Calculated properties

According to rev-vdW-DF2, Cu3 cluster on H-terminated Si(111) (one H per top Si atom) (lowest form found, unreacted with the surface) (remark: the same calculation in r2SCAN+rVV10 missed its lab check; rests on an intact structure that is metastable against reacting with the surface) has an excess energy per atom relative to the bulk metal of 1.64 eV and a cohesive energy per atom of the adsorbed cluster, including its bonding to the surface, vs. free atoms (positive = bound) of 1.96 eV.

At the rev-vdW-DF2 level, a 4-atom W cluster on α-cristobalite SiO2(101) with 4.9 Si-CH3 per nm² (lowest form found, unreacted with the surface) (remark: the same calculation in r2SCAN+rVV10 missed its lab check) shows an excess energy per atom relative to the bulk metal of 4.34 eV, a cohesive energy per atom of the adsorbed cluster, including its bonding to the surface, vs. free atoms (positive = bound) of 4.39 eV and a binding energy relative to separate adsorbed clusters of 2 and 2 atoms (positive if bound) of 5.93 eV.

According to rev-vdW-DF2, Ru3 on S-deficient monolayer MoS2 (freestanding, one S vacancy per 16 top S sites) (lowest form found, unreacted with the surface) (remark: the same calculation in r2SCAN+rVV10 missed its lab check) has an excess energy per atom relative to the bulk metal of 2.34 eV and a cohesive energy per atom of the adsorbed cluster, including its bonding to the surface, vs. free atoms (positive = bound) of 4.82 eV.

At the rev-vdW-DF2 level, an adsorbed molybdenum cluster of 3 atoms on clean monoclinic HfO2(-111) (lowest form found, unreacted with the surface) (remark: the same calculation in r2SCAN+rVV10 missed its lab check; a much lower form may have been missed; the flat form isn't level) shows an excess energy per atom relative to the bulk metal of 2.82 eV and a cohesive energy per atom of the adsorbed cluster, including its bonding to the surface, vs. free atoms (positive = bound) of 3.94 eV.

At the RPBE level, a 4-atom Mo cluster on bare Ti-terminated TiN(111) (lowest form found, unreacted with the surface) (remark: the same calculation in r2SCAN+rVV10 missed its lab check; the slab's magnetism may be an artefact) shows an excess energy per atom relative to the bulk metal of 0.84 eV, a cohesive energy per atom of the adsorbed cluster, including its bonding to the surface, vs. free atoms (positive = bound) of 4.81 eV and a binding energy relative to separate adsorbed clusters of 2 and 2 atoms (positive if bound) of 0.63 eV.